formula  space group  theory  result
tetragonal Cs$_{4}$FeSe$_{4}$  P4$_{2}$/nmc  r2SCAN+rVV10  avg. Bader charge (Cs) 0.78 e; avg. Bader charge (Fe) 0.97 e; avg. Bader charge (Se) -1.02 e
Cr2Ni9As  P-1  r2SCAN meta-GGA  avg. Bader charge (Cr) 0.78 e; avg. Bader charge (Ni) -0.14 e; avg. Bader charge (As) -0.34 e
tetragonal CLa$_{9}$O$_{4}$Sb$_{5}$  P4/n  r2SCAN+rVV10  avg. Bader charge (La) 1.76 e; avg. Bader charge (C) -1.88 e; avg. Bader charge (Sb) -1.68 e; avg. Bader charge (O) -1.38 e
Fr6OTe2  P-3m1  r2SCAN+rVV10  avg. Bader charge (Fr) 0.72 e; avg. Bader charge (O) -1.48 e; avg. Bader charge (Te) -1.43 e
monoclinic Al$_{4}$Au$_{2}$Ca$_{3}$  C2/m  r2SCAN meta-GGA  avg. Bader charge (Ca) 1.38 e; avg. Bader charge (Au) -2.66 e; avg. Bader charge (Al) 0.29 e
monoclinic C$_{10}$H$_{24}$N$_{2}$O$_{4}$  C2/m  r2SCAN+rVV10  avg. Bader charge (C) 0.40 e; avg. Bader charge (H) 0.15 e; avg. Bader charge (O) -1.28 e; avg. Bader charge (N) -1.17 e
tetragonal AtBa$_{8}$Bi$_{5}$  I$\bar{4}$  r2SCAN+rVV10  avg. Bader charge (Ba) 1.24 e; avg. Bader charge (Bi) -1.82 e; avg. Bader charge (At) -0.85 e
orthorhombic AgIr$_{2}$Zn$_{3}$  Cmmm  r2SCAN meta-GGA  avg. Bader charge (Ir) -0.77 e; avg. Bader charge (Ag) -0.08 e; avg. Bader charge (Zn) 0.54 e
tetragonal CaNi$_{2}$Si$_{2}$  P4/nmm  r2SCAN meta-GGA  avg. Bader charge (Ca) 1.37 e; avg. Bader charge (Ni) -0.71 e; avg. Bader charge (Si) 0.02 e
tetragonal Ca$_{4}$Se$_{5}$Y  I4/m  r2SCAN+rVV10  avg. Bader charge (Ca) 1.46 e; avg. Bader charge (Y) 1.85 e; avg. Bader charge (Se) -1.53 e
Nb(S2)(P2S6)  Cmce  r2SCAN+rVV10  avg. Bader charge (Nb) 1.73 e; avg. Bader charge (P) 1.66 e; avg. Bader charge (S) -0.63 e
tetragonal Ru$_{5}$Ti$_{4}$V  P4/mmm  r2SCAN meta-GGA  avg. Bader charge (Ti) 1.45 e; avg. Bader charge (V) 1.10 e; avg. Bader charge (Ru) -1.38 e
cubic double perovskite Ba$_{2}$O$_{6}$TaYb  -  r2SCAN meta-GGA  avg. Bader charge (Ba) 1.59 e; avg. Bader charge (Yb) 2.14 e; avg. Bader charge (Ta) 3.00 e; avg. Bader charge (O) -1.38 e
triclinic C$_{30}$H$_{46}$  P$\bar{1}$  r2SCAN+rVV10  avg. Bader charge (C) 0.01 e; avg. Bader charge (H) -0.01 e
demicheleite-(I) (BiIS)  Pnma  r2SCAN+rVV10  avg. Bader charge (Bi) 1.29 e; avg. Bader charge (S) -0.82 e; avg. Bader charge (I) -0.47 e
triclinic Cr$_{3}$Li$_{5}$O$_{16}$P$_{4}$  P1  r2SCAN+U  avg. Bader charge (Li) 0.91 e; avg. Bader charge (Cr) 1.67 e; avg. Bader charge (P) 3.87 e; avg. Bader charge (O) -1.57 e
Nb13Au3  Pmmm  r2SCAN meta-GGA  avg. Bader charge (Nb) 0.42 e; avg. Bader charge (Au) -1.81 e
monoclinic Ca$_{3}$In$_{4}$Mg$_{2}$  C2/m  r2SCAN meta-GGA  avg. Bader charge (Ca) 1.31 e; avg. Bader charge (Mg) 1.23 e; avg. Bader charge (In) -1.59 e
hexagonal Ga$_{3}$Mg$_{2}$Pd  P6$_{3}$/mmc  r2SCAN meta-GGA  avg. Bader charge (Mg) 1.59 e; avg. Bader charge (Pd) -1.51 e; avg. Bader charge (Ga) -0.56 e
orthorhombic LiNb$_{4}$O$_{6}$  Pmmm  r2SCAN meta-GGA  avg. Bader charge (Li) 0.91 e; avg. Bader charge (Nb) 1.70 e; avg. Bader charge (O) -1.29 e
tetragonal FeRh$_{2}$Zn  P4/mmm  r2SCAN meta-GGA  avg. Bader charge (Fe) 0.74 e; avg. Bader charge (Rh) -0.58 e; avg. Bader charge (Zn) 0.42 e
monoclinic Hf$_{2}$Na$_{2}$PbTe$_{6}$  C2/m  r2SCAN+rVV10  avg. Bader charge (Na) 0.85 e; avg. Bader charge (Pb) 0.77 e; avg. Bader charge (Hf) 1.88 e; avg. Bader charge (Te) -1.04 e
orthorhombic P$_{3}$PrSi  Pna2$_{1}$  r2SCAN meta-GGA  avg. Bader charge (Pr) 1.76 e; avg. Bader charge (Si) 2.16 e; avg. Bader charge (P) -1.31 e
orthorhombic Mg$_{4}$PdSn$_{2}$  Cmmm  r2SCAN meta-GGA  avg. Bader charge (Mg) 1.49 e; avg. Bader charge (Pd) -2.53 e; avg. Bader charge (Sn) -1.71 e
RbK2SeF  P4/mmm  r2SCAN+rVV10  avg. Bader charge (Rb) 0.79 e; avg. Bader charge (K) 0.82 e; avg. Bader charge (Se) -1.55 e; avg. Bader charge (F) -0.87 e
orthorhombic LaMgNi$_{2}$  Pnma  r2SCAN meta-GGA  avg. Bader charge (La) 1.36 e; avg. Bader charge (Mg) 1.39 e; avg. Bader charge (Ni) -1.38 e
orthorhombic PdSc$_{6}$Zn$_{5}$  Cmmm  r2SCAN meta-GGA  avg. Bader charge (Sc) 1.48 e; avg. Bader charge (Pd) -1.99 e; avg. Bader charge (Zn) -1.38 e
tetragonal Ag$_{2}$BaCrS$_{4}$  I$\bar{4}$2m  r2SCAN meta-GGA  avg. Bader charge (Ag) 0.43 e; avg. Bader charge (Ba) 1.53 e; avg. Bader charge (Cr) 1.39 e; avg. Bader charge (S) -0.94 e
rhombohedral GdS$_{2}$Tl  R$\bar{3}$m  r2SCAN+rVV10  avg. Bader charge (Tl) 0.61 e; avg. Bader charge (Gd) 1.92 e; avg. Bader charge (S) -1.26 e
monoclinic CuS$_{3}$SbSr  P2$_{1}$/m  r2SCAN meta-GGA  avg. Bader charge (Sr) 1.53 e; avg. Bader charge (Cu) 0.42 e; avg. Bader charge (Sb) 1.33 e; avg. Bader charge (S) -1.09 e
ZrCrCo4  F-43m  r2SCAN meta-GGA  avg. Bader charge (Zr) 1.52 e; avg. Bader charge (Cr) 0.50 e; avg. Bader charge (Co) -0.50 e
orthorhombic AgInSe$_{4}$Sn  Imma  r2SCAN+rVV10  avg. Bader charge (Ag) 0.35 e; avg. Bader charge (In) 1.25 e; avg. Bader charge (Sn) 1.37 e; avg. Bader charge (Se) -0.74 e